r²SCAN ΔSCF predicts that a Zn atom (with a share of the trapped electrons; neighbours O at 1.95, 2.00 and 2.06 Å; nearest metal In at 2.68 Å; 2.48 Å from the defect) at interstitial H (charge -1; as a hydroxyl; nearest metals Ga at 2.4 Å, Zn at 2.5 Å, Zn at 2.6 Å, Ga at 2.8 Å and Ga at 3.0 Å) in amorphous indium gallium zinc oxide with an atomic ratio of In:Ga:Zn = 1:1:4 (remark: not checked against measurements; a learned potential made the glass; it may ionize in a larger cell; metals trap two of the electrons, and in HSE06 such forms are almost never as stable as charge +1; without the cell's charged background, about 0.2 eV higher per unit of positive charge) has an EB(Zn 2p) − ⟨EB(Zn 2p, defect-free film)⟩ of 0.27 eV.
HSE06 ΔSCF on r²SCAN geometries predicts that a Zn atom (neighbours O at 1.87, 1.96 and 1.98 Å; H at 1.77 Å; nearest metal Zn at 2.91 Å; 1.72 Å from the defect) at an O vacancy holding one H (charge +1; as H on metal; the missing O was bonded to 1 Ga and 3 Zn; nearest metals Zn at 1.7 Å, Zn at 1.9 Å, Zn at 2.2 Å, Ga at 2.9 Å and Zn at 2.9 Å) in amorphous indium gallium zinc oxide with an atomic ratio of In:Ga:Zn = 1:3:6 (remark: not checked against measurements; a learned potential made the glass; without the cell's charged background, about 0.2 eV higher per unit of positive charge) has an EB(Zn 2p) − ⟨EB(Zn 2p, defect-free film)⟩ of 0.14 eV.
LAK ΔSCF on r²SCAN geometries gives a Zn atom (neighbours O at 1.99, 2.03, 2.08 and 2.09 Å; H at 1.83 Å; nearest metal Zn at 2.93 Å; 1.83 Å from the defect) at interstitial H (charge -1; as H on metal; nearest metals Zn at 1.8 Å, In at 1.9 Å, Zn at 2.7 Å, Ga at 2.7 Å and In at 2.8 Å) in reduced-density amorphous InGaZnO₄ (ρ = 5.24 g cm⁻³) (remark: not checked against measurements; a learned potential made the glass; usually not the lowest form at this charge; includes a lasting rearrangement of the glass; without the cell's charged background, about 0.2 eV higher per unit of positive charge) an EB(Zn 2p) − ⟨EB(Zn 2p, defect-free film)⟩ of -0.35 eV.
LAK ΔSCF on r²SCAN geometries gives a Zn atom (with a share of the trapped electrons; neighbours O at 1.98, 2.04 and 2.19 Å; nearest metal Ga at 2.37 Å; 2.45 Å from the defect) at interstitial H (charge -1; as a hydroxyl; nearest metals Ga at 2.3 Å, Zn at 2.5 Å, Ga at 2.8 Å, Zn at 2.8 Å and Ga at 2.9 Å) in amorphous indium gallium zinc oxide with an atomic ratio of In:Ga:Zn = 1:3:2 (remark: not checked against measurements; a learned potential made the glass; metals trap two of the electrons, and in HSE06 such forms are almost never as stable as charge +1; without the cell's charged background, about 0.2 eV higher per unit of positive charge) an EB(Zn 2p) − ⟨EB(Zn 2p, defect-free film)⟩ of 0.04 eV.
r²SCAN ΔSCF predicts that a Zn atom (neighbours O at 1.90, 1.94, 1.94 and 2.02 Å; nearest metal Zn at 3.07 Å; 2.49 Å from the defect) at interstitial H (charge +1; as a hydroxyl; nearest metals Zn at 2.5 Å, Zn at 2.6 Å, Zn at 2.6 Å, Zn at 2.9 Å and Zn at 3.0 Å) in amorphous indium gallium zinc oxide with an atomic ratio of In:Ga:Zn = 1:1:2 (remark: not checked against measurements; a learned potential made the glass; includes a lasting rearrangement of the glass; without the cell's charged background, about 0.2 eV higher per unit of positive charge) has an EB(Zn 2p) − ⟨EB(Zn 2p, defect-free film)⟩ of 0.18 eV.
r²SCAN ΔSCF predicts that a Zn atom (with a share of the trapped electrons; neighbours O at 1.88 and 2.03 Å; H at 1.76 Å; nearest metal In at 2.68 Å; 1.47 Å from the defect) at an O vacancy holding one H (charge -1; as H on metal; the missing O was bonded to 2 In and 2 Zn; nearest metals Zn at 1.5 Å, In at 2.1 Å, In at 2.2 Å, Zn at 2.4 Å and In at 3.4 Å) in amorphous indium gallium zinc oxide with an atomic ratio of In:Ga:Zn = 2:1:1 (remark: not checked against measurements; a learned potential made the glass; it may ionize in a larger cell; metals trap two of the electrons, and in HSE06 such forms are almost never as stable as charge +1; without the cell's charged background, about 0.2 eV higher per unit of positive charge) has an EB(Zn 2p) − ⟨EB(Zn 2p, defect-free film)⟩ of 0.26 eV.
r²SCAN ΔSCF gives a Zn atom (with a share of the trapped electrons; neighbours O at 1.88, 1.92, 1.98 and 2.06 Å; nearest metal In at 2.99 Å; 2.23 Å from the defect) at an O vacancy (charge 0; the missing O was bonded to 3 In and 1 Zn; nearest metals In at 1.7 Å, In at 1.9 Å, Zn at 2.2 Å, In at 2.7 Å and In at 3.5 Å) in amorphous indium gallium zinc oxide with an atomic ratio of In:Ga:Zn = 5:1:3 (remark: not checked against measurements; a learned potential made the glass) an EB(Zn 2p) − ⟨EB(Zn 2p, defect-free film)⟩ of 0.11 eV.
LAK ΔSCF on r²SCAN geometries predicts that a Zn atom (neighbours O at 1.91, 1.99, 1.99 and 2.01 Å; nearest metal Zn at 2.83 Å; 3.65 Å from the defect) at interstitial H (charge +1; as a hydroxyl; nearest metals Zn at 2.5 Å, Zn at 2.5 Å, Zn at 2.5 Å, In at 2.6 Å and In at 2.7 Å) in amorphous indium gallium zinc oxide with an atomic ratio of In:Ga:Zn = 2:1:2 (remark: not checked against measurements; a learned potential made the glass; the structure isn't a minimum in HSE06; without the cell's charged background, about 0.2 eV higher per unit of positive charge) has an EB(Zn 2p) − ⟨EB(Zn 2p, defect-free film)⟩ of -0.09 eV.
r²SCAN ΔSCF predicts that a Zn atom (neighbours O at 1.97, 2.00, 2.02 and 2.04 Å; nearest metal Ga at 3.03 Å) in amorphous indium gallium zinc oxide with an atomic ratio of In:Ga:Zn = 2:2:1 (melt-quench model no. 5, without defects) (remark: not checked against measurements; a learned potential made the glass) has an EB(Zn 2p) − ⟨EB(Zn 2p, defect-free film)⟩ of 0.13 eV.
HSE06 ΔSCF on r²SCAN geometries gives a Zn atom (neighbours O at 1.96, 1.98, 2.02 and 2.03 Å; nearest metal Zn at 2.67 Å; 3.21 Å from the defect) at interstitial H (charge +1; as a hydroxyl; nearest metals Zn at 2.5 Å, Zn at 2.5 Å, Zn at 2.6 Å, Zn at 2.6 Å and Zn at 2.6 Å) in a-In-Zn-O (cation ratio In:Zn = 1:3) (remark: not checked against measurements; a learned potential made the glass; includes a lasting rearrangement of the glass; without the cell's charged background, about 0.2 eV higher per unit of positive charge) an EB(Zn 2p) − ⟨EB(Zn 2p, defect-free film)⟩ of -0.15 eV.
HSE06 ΔSCF on r²SCAN geometries gives a Zn atom (neighbours O at 1.82 and 1.92 Å; H at 1.58 Å; nearest metal Zn at 2.78 Å; 1.58 Å from the defect) at interstitial H (charge -1; as H on metal; nearest metals Zn at 1.6 Å, Zn at 1.7 Å, Zn at 2.4 Å, Zn at 2.8 Å and Ga at 3.5 Å) in amorphous Ga-Zn oxide (Ga:Zn = 2:1) (remark: not checked against measurements; a learned potential made the glass; usually not the lowest form at this charge; includes a lasting rearrangement of the glass; without the cell's charged background, about 0.2 eV higher per unit of positive charge) an EB(Zn 2p) − ⟨EB(Zn 2p, defect-free film)⟩ of 0.23 eV.
LAK ΔSCF on r²SCAN geometries predicts that a Zn atom (neighbours O at 1.89, 1.98 and 2.01 Å; H at 1.72 Å; nearest metal Ga at 3.12 Å; 1.72 Å from the defect) at an O vacancy holding two H (charge 0; as two H on metals; the missing O was bonded to 1 In, 1 Ga and 2 Zn; nearest metals Zn at 1.9 Å, Ga at 1.9 Å, Zn at 2.2 Å, In at 2.8 Å and Ga at 3.4 Å) in amorphous indium gallium zinc oxide with an atomic ratio of In:Ga:Zn = 3:1:2 (remark: not checked against measurements; a learned potential made the glass) has an EB(Zn 2p) − ⟨EB(Zn 2p, defect-free film)⟩ of -0.10 eV.
HSE06 ΔSCF on r²SCAN geometries predicts that a Zn atom (with a share of the trapped electrons; neighbours O at 1.93, 1.94 and 2.04 Å; nearest metal In at 2.82 Å; 1.92 Å from the defect) at an O vacancy (charge 0; the missing O was bonded to 3 In and 1 Zn; nearest metals Zn at 1.9 Å, In at 2.1 Å, In at 2.2 Å, In at 2.7 Å and Zn at 3.3 Å) in a-In-Zn-O (cation ratio In:Zn = 1:1) (remark: not checked against measurements; a learned potential made the glass; the structure isn't a minimum in HSE06; it may ionize in a larger cell) has an EB(Zn 2p) − ⟨EB(Zn 2p, defect-free film)⟩ of -0.23 eV.
PBEsol ΔSCF on HSE06 geometries predicts that a Zn atom (bonded to 5 O at 1.97 to 2.30 Å; 6.1 Å into the amorphous InGaZn4O7 from the interface) in a stack of amorphous HfO2 on amorphous InGaZn4O7 (remark: atoms' shifts narrowly missed their lab check; one small model of the interface) has a Zn 2p CLS vs. mean BE inside a-InGaZn₄O₇ of -0.44 eV, a Zn 2p BE shift due to initial-state effects, relative to the average BE inside the a-InGaZn₄O₇ layer of -0.58 eV and a core-hole screening contribution to the Zn 2p shift with respect to the average line in the interior of the amorphous InGaZn₄O₇ of 0.14 eV.
LAK ΔSCF on r²SCAN geometries predicts that a Zn atom (neighbours O at 1.91, 1.96, 1.99 and 2.02 Å; nearest metal Zn at 3.07 Å; 2.67 Å from the defect) at interstitial H (charge +1; as a hydroxyl; nearest metals Zn at 2.5 Å, Zn at 2.7 Å, Zn at 2.8 Å, In at 2.9 Å and Ga at 3.6 Å) in amorphous indium gallium zinc oxide with an atomic ratio of In:Ga:Zn = 4:2:3 (remark: not checked against measurements; a learned potential made the glass; without the cell's charged background, about 0.2 eV higher per unit of positive charge) has an EB(Zn 2p) − ⟨EB(Zn 2p, defect-free film)⟩ of 0.41 eV.
HSE06 ΔSCF on r²SCAN geometries predicts that a Zn atom (neighbours O at 1.90, 1.91 and 2.17 Å; H at 1.70 Å; nearest metal In at 3.11 Å; 1.7 Å from the defect) at an O vacancy holding two H (charge +2; as one H on metal and a hydroxyl; the missing O was bonded to 1 In, 2 Ga and 1 Zn; nearest metals Zn at 1.8 Å, In at 2.0 Å, Ga at 2.4 Å, Ga at 2.8 Å and Ga at 3.2 Å) in amorphous indium gallium zinc oxide with an atomic ratio of In:Ga:Zn = 1:2:1 (remark: not checked against measurements; a learned potential made the glass; includes a lasting rearrangement of the glass; without the cell's charged background, about 0.2 eV higher per unit of positive charge) has an EB(Zn 2p) − ⟨EB(Zn 2p, defect-free film)⟩ of 0.31 eV.
LAK ΔSCF on r²SCAN geometries gives a Zn atom (neighbours O at 1.95, 2.02, 2.05 and 2.05 Å; nearest metal Zn at 2.77 Å) in a-Ga-Zn-O (cation ratio Ga:Zn = 1:2) (melt-quench model no. 1, without defects) (remark: not checked against measurements; a learned potential made the glass) an EB(Zn 2p) − ⟨EB(Zn 2p, defect-free film)⟩ of 0.18 eV.
PBEsol ΔSCF on r²SCAN geometries gives zirconium substituting for zinc in wurtzite OZn (space group P6₃mc, No. 186) (charge +2, atom: Zn with 4 O at 1.93 to 2.08 Å, 3.3 Å from the defect) (remark: such values missed their lab check, which had only other elements) a ΔBE(Zn 2p) vs. defect-free bulk of 0.99 eV.
r²SCAN ΔSCF on HSE06 geometries gives a Zn atom (bonded to 4 O at 1.93 to 2.03 Å; 2.4 Å from the defect's centre; 1.9 Å into the amorphous In3GaZn2O8 from the interface) at an O vacancy with added 2 H (charge +4; 2.0 Å into the amorphous In3GaZn2O8 from the interface) in a stack of bilayer of a-Al₂O₃ on top of a-In₃GaZn₂O₈ (remark: atoms' shifts narrowly missed their lab check; one small model of the interface; includes a wider rearrangement of the stack; the passivant doesn't stay bonded at the defect) a change in the same atom's Zn 2p binding energy on introducing the defect of 1.12 eV.
HSE06 ΔSCF predicts that a Zn atom (bonded to 4 O at 1.85 to 2.10 Å; 2.1 Å from the defect's centre; 1.4 Å into the amorphous HfO2 from the interface) at an O vacancy with added 2 F (charge 0; 0.8 Å into the amorphous HfO2 from the interface) in a stack of amorphous HfO2 on amorphous InGaZnO4 (remark: atoms' shifts narrowly missed their lab check; one small model of the interface; includes a wider rearrangement of the stack; atoms move off their sites) has a change in the same atom's Zn 2p binding energy on introducing the defect of 0.04 eV.
r²SCAN ΔSCF predicts that a Zn atom (neighbours O at 1.92, 1.97, 1.99 and 2.02 Å; nearest metal Zn at 2.71 Å; 2.52 Å from the defect) at interstitial H (charge +1; as a hydroxyl; nearest metals Zn at 2.4 Å, Zn at 2.4 Å, Zn at 2.4 Å, Zn at 2.5 Å and Zn at 2.5 Å) in a-In-Zn-O (cation ratio In:Zn = 1:5) (remark: not checked against measurements; a learned potential made the glass; without the cell's charged background, about 0.2 eV higher per unit of positive charge) has an EB(Zn 2p) − ⟨EB(Zn 2p, defect-free film)⟩ of 0.05 eV.
HSE06 ΔSCF on r²SCAN geometries gives a Zn atom (with a share of the trapped electrons; neighbours O at 1.93, 1.98 and 2.01 Å; nearest metal In at 2.77 Å; 2.1 Å from the defect) at an O vacancy (charge 0; the missing O was bonded to 3 In and 1 Zn; nearest metals In at 1.2 Å, Zn at 2.1 Å, In at 2.3 Å, In at 3.1 Å and In at 3.2 Å) in amorphous In-Zn oxide (In:Zn = 1:2) (remark: not checked against measurements; a learned potential made the glass; the structure isn't a minimum in HSE06) an EB(Zn 2p) − ⟨EB(Zn 2p, defect-free film)⟩ of -0.18 eV.